Calculated properties

When the homogeneous gas reaction InF₃ + SiCl₂ → In(SiCl₂F)F₂ (bond insertion) is calculated with collision theory for hard spheres 5 Å across (remark: not checked against measurements; no saddle was found, and the real rate may be far lower; may be far slower at low pressure), the log10 rate constant (upper bound, cm3 molecule-1 s-1, 100 °C, high-P limit) is -9.6, the log10 rate constant (upper bound, cm3 molecule-1 s-1, 200 °C, high-P limit) is -9.5, the log10 rate constant (upper bound, cm3 molecule-1 s-1, 300 °C, high-P limit) is -9.5 and the log10 rate constant (upper bound, cm3 molecule-1 s-1, 400 °C, high-P limit) is -9.4. We ran collision-limit rate theory on ωB97M-V//ωB97X-D3(BJ) on the gas-phase insertion HfCl4 + SiCl2 → Hf(SiCl3)Cl3 (remark: this method missed its lab check on rates; no saddle was found, and the real rate may be far lower; may be far slower at low pressure; the bond is only partly broken in the product) and found that its log10 rate constant (upper bound, cm3 molecule-1 s-1, 100 °C, high-P limit) is -10.4, its log10 rate constant (upper bound, cm3 molecule-1 s-1, 200 °C, high-P limit) is -11.2, its log10 rate constant (upper bound, cm3 molecule-1 s-1, 300 °C, high-P limit) is -11.7 and its log10 rate constant (upper bound, cm3 molecule-1 s-1, 400 °C, high-P limit) is -12.0. When the exchange reaction HfF₄(g) + BH₃(g) → HfHF₃(g) + BH₂F(g) is calculated with collision-limit rate theory on ωB97M-V//ωB97X-D3(BJ) (remark: not checked against measurements; no saddle was found, and the real rate may be far lower), the log10 rate constant (upper bound, cm3 molecule-1 s-1, 100 °C, high-P limit) is -16.8, the log10 rate constant (upper bound, cm3 molecule-1 s-1, 200 °C, high-P limit) is -14.9, the log10 rate constant (upper bound, cm3 molecule-1 s-1, 300 °C, high-P limit) is -13.7 and the log10 rate constant (upper bound, cm3 molecule-1 s-1, 400 °C, high-P limit) is -12.9. When the gas-phase abstraction reaction of ReF₆ with SiH₃ to give ReF₅ and SiH₃F is calculated with collision theory for hard spheres 5 Å across (remark: not checked against measurements; no saddle was found, and the real rate may be far lower), the log10 rate constant (upper bound, cm3 molecule-1 s-1, 100 °C, high-P limit) is -9.4, the log10 rate constant (upper bound, cm3 molecule-1 s-1, 200 °C, high-P limit) is -9.3, the log10 rate constant (upper bound, cm3 molecule-1 s-1, 300 °C, high-P limit) is -9.3 and the log10 rate constant (upper bound, cm3 molecule-1 s-1, 400 °C, high-P limit) is -9.3. When the gas-phase ligand exchange Ti(N(CH3)2)4 + AlH(CH3)2 → TiH(N(CH3)2)3 + Al(N(CH3)2)(CH3)2 is calculated with collision-limit rate theory on ωB97M-V//ωB97X-D3(BJ) (remark: not checked against measurements; no saddle was found, and the real rate may be far lower), the log10 rate constant (upper bound, cm3 molecule-1 s-1, 100 °C, high-P limit) is -9.7, the log10 rate constant (upper bound, cm3 molecule-1 s-1, 200 °C, high-P limit) is -9.7, the log10 rate constant (upper bound, cm3 molecule-1 s-1, 300 °C, high-P limit) is -9.6 and the log10 rate constant (upper bound, cm3 molecule-1 s-1, 400 °C, high-P limit) is -9.6. When the gas-phase ligand exchange Al(C2H5)3 + BH3 → AlH(C2H5)2 + BH2CH2CH3 is calculated with collision theory for hard spheres 5 Å across (remark: not checked against measurements; no saddle was found, and the real rate may be far lower; the pair may be trapped as a complex), the log10 rate constant (upper bound, cm3 molecule-1 s-1, 100 °C, high-P limit) is -9.2, the log10 rate constant (upper bound, cm3 molecule-1 s-1, 200 °C, high-P limit) is -9.2, the log10 rate constant (upper bound, cm3 molecule-1 s-1, 300 °C, high-P limit) is -9.1 and the log10 rate constant (upper bound, cm3 molecule-1 s-1, 400 °C, high-P limit) is -9.1. When the reaction ScCl₃(g) + SiH₃N(CH₃)₂(g) → Sc(N(CH₃)₂)Cl₂(g) + SiH₃Cl(g) (ligand exchange) is calculated with collision-limit rate theory on r2SCAN-D4//ωB97X-D3(BJ) (remark: not checked against measurements; no saddle was found, and the real rate may be far lower; the pair may be trapped as a complex), the log10 rate constant (upper bound, cm3 molecule-1 s-1, 100 °C, high-P limit) is -14.9, the log10 rate constant (upper bound, cm3 molecule-1 s-1, 200 °C, high-P limit) is -13.9, the log10 rate constant (upper bound, cm3 molecule-1 s-1, 300 °C, high-P limit) is -13.1 and the log10 rate constant (upper bound, cm3 molecule-1 s-1, 400 °C, high-P limit) is -12.6. We ran collision-limit rate theory on PW6B95-D3(BJ)//ωB97X-D3(BJ) on the exchange reaction TaBr₅(g) + BH₃(g) → TaHBr₄(g) + BH₂Br(g) (remark: not checked against measurements; no saddle was found, and the real rate may be far lower) and found that its log10 rate constant (upper bound, cm3 molecule-1 s-1, 100 °C, high-P limit) is -11.9, its log10 rate constant (upper bound, cm3 molecule-1 s-1, 200 °C, high-P limit) is -11.1, its log10 rate constant (upper bound, cm3 molecule-1 s-1, 300 °C, high-P limit) is -10.5 and its log10 rate constant (upper bound, cm3 molecule-1 s-1, 400 °C, high-P limit) is -10.1. We ran collision theory for hard spheres 5 Å across on the gas-phase insertion NbF5 + SiCl2 → Nb(SiCl2F)F4 (remark: not checked against measurements; no saddle was found, and the real rate may be far lower; may be far slower at low pressure) and found that its log10 rate constant (upper bound, cm3 molecule-1 s-1, 100 °C, high-P limit) is -9.6, its log10 rate constant (upper bound, cm3 molecule-1 s-1, 200 °C, high-P limit) is -9.5, its log10 rate constant (upper bound, cm3 molecule-1 s-1, 300 °C, high-P limit) is -9.5 and its log10 rate constant (upper bound, cm3 molecule-1 s-1, 400 °C, high-P limit) is -9.4. When the vapor-phase conversion of PtCl₂(CO)₂ to Pt(N(CH₃)₂)Cl(CO)₂ by protonolysis with HN(CH₃)₂ (byproduct HCl) is calculated with collision-limit rate theory on PBE0-D3(BJ)//ωB97X-D3(BJ) (remark: the same calculation in ωB97M-V missed its lab check on rates; no saddle was found, and the real rate may be far lower), the log10 rate constant (upper bound, cm3 molecule-1 s-1, 100 °C, high-P limit) is -22.5, the log10 rate constant (upper bound, cm3 molecule-1 s-1, 200 °C, high-P limit) is -20.0, the log10 rate constant (upper bound, cm3 molecule-1 s-1, 300 °C, high-P limit) is -18.3 and the log10 rate constant (upper bound, cm3 molecule-1 s-1, 400 °C, high-P limit) is -17.2. When AlCl₃ + H₂O₂ → Al(OOH)Cl₂ + HCl (gas-phase protonolysis) is calculated with collision-limit rate theory on PBE0-D3(BJ)//ωB97X-D3(BJ) (remark: the same calculation in ωB97M-V missed its lab check on rates; no saddle was found, and the real rate may be far lower; a second search found a slower path, over a saddle), the log10 rate constant (upper bound, cm3 molecule-1 s-1, 100 °C, high-P limit) is -11.3, the log10 rate constant (upper bound, cm3 molecule-1 s-1, 200 °C, high-P limit) is -11.0, the log10 rate constant (upper bound, cm3 molecule-1 s-1, 300 °C, high-P limit) is -10.7 and the log10 rate constant (upper bound, cm3 molecule-1 s-1, 400 °C, high-P limit) is -10.5. When the gas-phase ligand exchange ZrCl4 + AlH3 → ZrHCl3 + AlH2Cl is calculated with collision-limit rate theory on ωB97M-V//ωB97X-D3(BJ) (remark: not checked against measurements; no saddle was found, and the real rate may be far lower), the log10 rate constant (upper bound, cm3 molecule-1 s-1, 100 °C, high-P limit) is -12.4, the log10 rate constant (upper bound, cm3 molecule-1 s-1, 200 °C, high-P limit) is -11.4, the log10 rate constant (upper bound, cm3 molecule-1 s-1, 300 °C, high-P limit) is -10.8 and the log10 rate constant (upper bound, cm3 molecule-1 s-1, 400 °C, high-P limit) is -10.3.